First-principles data

1. Ga2NP [Pm], +1% biaxial strain in the (100) plane: MACE-MPA-0+D3(BJ) (machine-learned potential) energy difference ΔE with respect to the unstrained lattice 1.401 meV/atom, half-trace of the in-plane stress tensor (compression negative) 1.460 GPa
2. edgarbaileyite (Hg6Si2O7), -1% biaxial strain in the (010) plane: PBEsol energy difference ΔE with respect to the unstrained lattice 1.788 meV/atom, half-trace of the in-plane stress tensor (compression negative) -1.700 GPa